NiAs-type ScTe, -2% uniaxial strain parallel to [1-100] by HSE -> calculated band gap 0.00 eV
InAlO3 (R3m), +0.5% uniaxial strain along [11-20] by HSE -> calculated band gap 3.89 eV
HgPb<sub>2</sub>Cl<sub>4</sub> (C2/m) by HSE -> calculated band gap 2.69 eV
CsKSe (P4<sub>2</sub>/mmc), lattice fixed to that of CsKS by DFT-LDA -> calculated band gap 1.39 eV
chalcopyrite AgGaS2 (I-42d) by HSE -> calculated band gap 2.27 eV [measured: band gap 2.6 eV]
B<sub>2</sub>PSb (R3m) by HSEsol -> calculated band gap 0.90 eV
antiperovskite Mn<sub>3</sub>ZnN (Pm-3m) by HSE -> calculated band gap 0.00 eV
K5H4Br (Immm), on the lattice of K5H4Cl by HSE -> calculated band gap 4.66 eV
TiRu2RhAl2 (P2/m) by HISS -> calculated band gap 0.00 eV
ZnTiN<sub>2</sub> (I-42d) by optB88-vdW -> calculated band gap 1.70 eV
InAlPSb (P2221), on the lattice of InAlAsSb by HSEsol -> calculated band gap 0.82 eV
Ga<sub>2</sub>NP (R3m), +2% uniaxial deformation along [1-100], cell otherwise fixed by GGA-PBEsol -> calculated band gap 0.00 eV